r2SCAN gives La4AlGa3 (Cm) (ε_biax = -1% in the (001) plane) a longest center-to-vertex distance in the Ga coordination polyhedron of 2.618 angstrom and a perpendicular strain ε⊥ along the (001) normal of 0.840 %.

r2SCAN+rVV10 predicts that LiFeHf2O6 (R3) has a magnetic moment of 0.5 μB/atom.

r2SCAN-L gives Y3LuCo4 (Cm) (at 7.5 GPa) an average DOS within approximately ±0.2 eV of the Fermi level of 0.850 states/eV per atom.

r2SCAN predicts that orthorhombic NiGe (Pnma) (+2% uniaxial strain along [001], other dimensions held) has a mean nearest-neighbour distance of 2.337 angstrom, a distance from nickel to the closest atom in its first coordination shell of 2.337 angstrom and a longest center-to-vertex distance in the Ni coordination polyhedron of 2.896 angstrom.

r2SCAN+D3(BJ)-ATM predicts that K2GeCl6 (I4/m) has a volume of 25 Å³ per atom.

AFQMC gives B2 RbH a K0 of 19 GPa. In the lab, it shows a bulk modulus of 18.4 GPa (8-coordinate, high-pressure phase).

PET-MAD-S 1.6 (machine-learned potential) predicts that SiGe3 (R3m) (remark: without LO-TO splitting) has a highest phonon wavenumber at q = 0 (without LO–TO splitting) of 399 cm⁻¹.

PBEsol predicts that WCo4Al3 (I4/mmm) has a lowest zone-centre optic mode frequency (negative when imaginary) of 166.8 cm⁻¹.

r2SCAN predicts that RuNO2F6 (Cmmm) (at 6 GPa) (remark: doubtful: differences from other cells or methods may come from unequal k-meshes, smearings or other settings) has a maximum spin magnetic moment on a single atom of 1.578 μ_B.

evGW0@PBEsol predicts that Ca2ZrSnN4 (P2/m) (external pressure of 4 GPa) has a calculated Eg (direct) of 2.270 eV.

MACE-MPA-0 (machine-learned potential) gives Lu3Sc3TaO12 (R3) a VRH shear modulus G of 68.95 GPa, a Young's modulus (Voigt–Reuss–Hill average) of 180.1 GPa, a highest Γ-point phonon frequency of the simulation cell of 738.2 cm⁻¹, a mixing enthalpy with respect to R-3 Sc6TaO12 and R-3 Lu6TaO12 of 1.438 meV per atom, a polycrystalline Poisson's ratio ν (Hill average) of 0.306 and a longitudinal sound speed in the polycrystalline material of 5.807 km s⁻¹.

PBEsol gives Ga5N4Sb (Imm2) (using the Ga5N4As cell parameters) an average DOS within approximately ±0.2 eV of the Fermi level of 0.167 states/eV per atom.

SG4 gives Mg3N2 (P6_3/mmc) (ε_biax = -0.75% in the (0001) plane) a ΔE vs. the undeformed cell of 1.332 meV per atom and an average in-plane stress (tensile positive) of -2.206 GPa.

PET-OMat-S (machine-learned potential) gives Zr2TiPd2In3 (Amm2) a K0 of 105 GPa.

LAK gives Bi4S3O4 (Amm2) (remark: doubtful: it includes the strain energy of another functional's geometry) an E_f of -1.0 eV/atom.

HSE06 predicts that Pt2Cu3 (R-3m) (ε_biax = -2.4% in the (0001) plane) has a calculated VBM–CBM gap of 0.0 eV.

PET-OMAD-S (machine-learned potential) gives B2 PdCu (external pressure of 12 GPa) (remark: without LO-TO splitting) a highest phonon wavenumber at q = 0 (without LO–TO splitting) of 254 cm⁻¹.

r2SCAN predicts that Pb3STeSe (Cmcm) has a direction-averaged hole mass mh (harmonic mean) of 0.152 m_0.

PBEsol predicts that Sc2GaAlN4 (P3m1) has a volume of 13 Å³ per atom.

PBEsol predicts that TiMnRhSn (F-43m) (on the lattice of TiMnRhGe) has a magnetic moment of 0.0 μB/atom.

PBEsol predicts that Na2TeBr6 (Fm-3m) has an electron effective mass of 0.32 m_0.

HSE06 gives Al5PBi2Sb2 (R3m) (-0.8% biaxial strain in the (0001) plane) a calculated VBM–CBM gap of 0.4 eV.

AM05 gives Nb2CN (P3m1) (remark: doubtful) a mean Fermi speed of 3.254 10⁵ m/s.

r2SCAN predicts that Hf3Rh6Zn2Ga (Immm) has a volume of 15 Å³ per atom.

r2SCAN+D3(BJ) predicts that NaTaOCl4 (C2) (-2.4% biaxial (100) strain at constant perpendicular cell length) has a lowest zone-centre optic mode frequency (negative when imaginary) of 29.37 cm⁻¹.

PBEsol predicts that SrHfO3 (Cmcm) (+2% biaxial (001) strain at constant perpendicular cell length) has a static k value of 58. In the lab, unstrained SrHfO3 (Pnma) shows a static permittivity of 19 (approximate value).

HSE06+D3 gives PtSe2O8 (C2/m) a highest Γ-point phonon frequency of the simulation cell of 1034 cm⁻¹.

PBEsol predicts that PdAgN2 (R-3m) has a lowest zone-centre optic mode frequency (negative when imaginary) of 110.3 cm⁻¹.

mBEEF predicts that MnHfO3 (R-3) has a magnetic moment of 0.0 μB/atom.

r2SCAN+D3(BJ) predicts that La6LuScO2 (Fm-3m) (ε_biax = +1% in the (001) plane) has an average DOS within approximately ±0.2 eV of the Fermi level of 0.825 states/eV per atom, a ΔE vs. the undeformed cell of 1.603 meV per atom and an average in-plane stress (tensile positive) of 0.956 GPa.

HSE06 predicts that Zn2SeTe (P3m1) (external pressure of 0.5 GPa) has a volume of 26 Å³ per atom.

r2SCAN gives wulfenite (PbMoO4) (I4_1/a) (external pressure of 3 GPa) a cell length a of 5.402 angstrom, a unit cell dimension c of 11.86 angstrom, a calculated density of 7.047 g/cm3, a mean nearest-neighbour distance of 1.907 angstrom, a distance from lead to the closest atom in its first coordination shell of 2.573 angstrom and a longest center-to-vertex distance in the Pb coordination polyhedron of 2.599 angstrom. Experimentally, PbMoO4 (I41/a) at ambient pressure has a = 5.41, c = 12.08 Å. Experimentally, PbMoO4 (wulfenite, I41/a) at ambient pressure has a density of 6.815 g/cm³ (calculated from X-ray cell).